Computed values

Crystal & Space group & Functional & Result \\
\hline
LaCu4In8 & I4/mmm & DFT-r2SCAN & Bader partial charge averaged over La sites 1.34 e; Bader partial charge averaged over Cu sites -0.24 e; Bader partial charge averaged over In sites -0.05 e \\
La2PdZn3 & Pmm2 & DFT-r2SCAN & Bader partial charge averaged over La sites 1.43 e; Bader partial charge averaged over Pd sites -1.17 e; Bader partial charge averaged over Zn sites -0.56 e \\
AgSbS2 & P21/m & r2SCAN+rVV10 & Bader partial charge averaged over Ag sites 0.40 e; Bader partial charge averaged over Sb sites 1.23 e; Bader partial charge averaged over S sites -0.82 e \\
NiO2Sb & R-3m & r2SCAN+U & Bader partial charge averaged over Ni sites 1.35 e; Bader partial charge averaged over Sb sites 1.07 e; Bader partial charge averaged over O sites -1.21 e \\
NiPt3 & R-3m & DFT-r2SCAN & Bader partial charge averaged over Ni sites 0.48 e; Bader partial charge averaged over Pt sites -0.16 e \\
CuFeO6Te & P42nm & r2SCAN+U & Bader partial charge averaged over Cu sites 1.50 e; Bader partial charge averaged over Fe sites 2.01 e; Bader partial charge averaged over Te sites 3.43 e; Bader partial charge averaged over O sites -1.16 e \\
BC4KN4 & I41/a & DFT-r2SCAN & Bader partial charge averaged over K sites 0.91 e; Bader partial charge averaged over B sites 2.13 e; Bader partial charge averaged over C sites 0.59 e; Bader partial charge averaged over N sites -1.35 e \\
CdCrInS4 & Imma & DFT-r2SCAN & Bader partial charge averaged over Cd sites 0.96 e; Bader partial charge averaged over In sites 1.46 e; Bader partial charge averaged over Cr sites 1.45 e; Bader partial charge averaged over S sites -0.97 e \\